Computed values

1. BaSrAg2As2 [P-3m1]: PBEsol modulus of rigidity (Hill average) 34.22 GPa, E_VRH 84.85 GPa, elastic stiffness coefficient c11 126.2 GPa, elastic stiffness coefficient c12 42.44 GPa, elastic stiffness coefficient c13 28.60 GPa, elastic stiffness coefficient c33 66.41 GPa
2. Zn2SSe [R3m]: r2SCAN (remark: without LO-TO splitting) highest-frequency Γ mode without LO–TO splitting 301 cm-1
3. In2Al4N3As3 [#156]: r²SCAN+SOC E_form -0.42 eV/atom
4. Ga4SnSb2Se [#121]: r2SCAN a-axis length 6.060 angstrom, c-axis length 12.15 angstrom, density 5.360 g/cm3, average nearest-neighbor distance ⟨dNN⟩ 2.609 angstrom